DFT results

At the r2SCAN meta-GGA level, Y3O2(SeO3)2Cl [Pnma] (remark: without LO-TO splitting) shows an ω_max(Γ) of 868 cm⁻¹.
At the r2SCAN+rVV10 level, SrCaMgSbAs [Cmc21] (remark: without LO-TO splitting) shows an ω_max(Γ) of 275 cm⁻¹.
At the r2SCAN meta-GGA level, CaAlB3O7 [Cmme] (remark: without LO-TO splitting) shows an ω_max(Γ) of 1242 cm⁻¹.
According to r2SCAN meta-GGA, Ag2CdGeS4 [Pna21] (remark: without LO-TO splitting) has an ω_max(Γ) of 398 cm⁻¹.
At the r2SCAN+rVV10 level, CuSb2Xe4F20 [I-4] (remark: without LO-TO splitting) shows an ω_max(Γ) of 656 cm⁻¹.
According to r2SCAN+U, Ba3Fe2TiO9 [P63mc] (remark: without LO-TO splitting) has an ω_max(Γ) of 767 cm⁻¹.
At the r2SCAN+rVV10 level, Pb2InI5 [I4/mcm] (remark: without LO-TO splitting) shows an ω_max(Γ) of 114 cm⁻¹.
According to r2SCAN+U, Sr2Co(BO3)2 [C2/m] (remark: without LO-TO splitting) has an ω_max(Γ) of 1257 cm⁻¹.
At the r2SCAN meta-GGA level, HoSeF [Pnma] (remark: without LO-TO splitting) shows an ω_max(Γ) of 474 cm⁻¹.
At the r2SCAN meta-GGA level, Ruddlesden–Popper SrDy2Al2O7 (remark: without LO-TO splitting) shows an ω_max(Γ) of 739 cm⁻¹.
At the r2SCAN+U level, TlFeO3 [Pnma] (remark: without LO-TO splitting) shows an ω_max(Γ) of 618 cm⁻¹.
At the r2SCAN meta-GGA level, Pr2Ti2O5S2 [I4/mmm] (remark: without LO-TO splitting) shows an ω_max(Γ) of 889 cm⁻¹.
At the r2SCAN meta-GGA level, Ag2Bi2SeS3 [Imm2] (remark: has imaginary modes; without LO-TO splitting) shows an ω_max(Γ) of 211 cm⁻¹.
According to r2SCAN meta-GGA, Ba2MgF6 [I4/mmm] (remark: without LO-TO splitting) has an ω_max(Γ) of 553 cm⁻¹.
According to r2SCAN meta-GGA, PtRhF6 [P-1] (remark: without LO-TO splitting) has an ω_max(Γ) of 547 cm⁻¹.
According to PBEsol+U, Eu5Ru2O12 [C2/m] (remark: without LO-TO splitting) has an ω_max(Γ) of 704 cm⁻¹.